DFT results

monoclinic Ti4HfPb5O15 (Cm), neutral point defect Ti_Pb (site 2 of 5), 25 atoms per supercell; PBEsol+U; net spin moment of the cell: 2 μB; largest spin moment on one atom: 1.310 μB
ScPb2NbO6 (Amm2), N substituting for O (next to 2 Sc), 8.33% N; PBEsol; net spin moment of the cell: 0.943 μB; largest spin moment on one atom: 0.417 μB
β-AlGaO3 (C2/m), point defect N_O (next to 3 Al and 1 Ga), N doping level: 16.7%; PBEsol+D3(BJ); net spin moment of the cell: 1 μB; largest spin moment on one atom: 0.568 μB
alpha-quartz SiO2 (P3221), N substituting for O, 5.56% N; PBE+D3(BJ); net spin moment of the cell: 1 μB; largest spin moment on one atom: 0.542 μB
4H-SiC, neutral point defect V_C (site 2 of 2), 72 atoms per supercell; PBEsol (remark: doubtful: the moment doesn't fit the electron count, so bands are partly filled on this k-mesh); net spin moment of the cell: 1.268 μB; largest spin moment on one atom: 0.191 μB
cubic Sn3SiC4 (P-43m), point defect P_Sn, 1 in every 12 substituted; revPBE+D3(BJ) (remark: doubtful); net spin moment of the cell: 0.391 μB; largest spin moment on one atom: 0.042 μB
trigonal Al2RbKGe2O8 (P3), point defect H_O (site 3 of 4), H doping level: 12.5%; r2SCAN; net spin moment of the cell: 1 μB; largest spin moment on one atom: 0.303 μB
trigonal GeSi3 (P3m1), neutral point defect V_Si (site 7 of 9), 48 atoms per supercell; PBE (remark: doubtful); net spin moment of the cell: 0.105 μB; largest spin moment on one atom: 0.021 μB
monoclinic Zn3S2Se (Cm), neutral point defect V_Zn (site 1 of 6), 36 atoms per supercell; PBEsol (remark: doubtful); net spin moment of the cell: 0.033 μB
rhombohedral Mn2SSe (R-3m), neutral point defect V_Se, 28 atoms per supercell; PBEsol; net spin moment of the cell: 0.016 μB; largest spin moment on one atom: 3.879 μB
orthorhombic AlInMgO4 (Imma), neutral point defect V_In, 28 atoms per supercell; PBEsol; net spin moment of the cell: 3 μB; largest spin moment on one atom: 0.333 μB
2H-WSe2 (P63/mmc), neutral point defect V_W, 24-atom supercell at +0.8% (0001) epitaxial strain; r2SCAN0 (remark: doubtful: the moment doesn't fit the electron count, so bands are partly filled on this k-mesh); net spin moment of the cell: 1.5 μB; largest spin moment on one atom: 0.140 μB